r2SCAN meta-GGA gives K3Tl2CaO6 (space group C2/m) an electron effective mass along [010] of 0.55 m_0, an electron mass 5° off the [101] direction of 2.6 m_0 and an effective electron mass m*_e (∥ [10−1]) of 24 m_0.

r2SCAN meta-GGA predicts that Zr2Rh5InB2 (space group P4/mbm) has an ε_2^inter(3 eV) of 16 and an ε_2^inter(5 eV) of 13.

r2SCAN meta-GGA predicts that perovskite EuPdH3 has a C11 of 146 GPa, a C12 of 70.2 GPa and a C44 of 42.3 GPa.

r2SCAN meta-GGA gives ScVMn4 (space group R3m) an unscreened Drude plasma frequency ħω_p of 3.04 eV, a lowest plasmon energy ħω_pl of 14.81 eV, a solar absorptance α_s (opaque) of 44 %, a visible light transmittance of a 10 nm film of 20 %, a spectral width of the hyperbolic regime of 0.00 eV and a mean imaginary dielectric constant ε₂ due to interband transitions at wavelengths of 800 to 2500 nm of 29.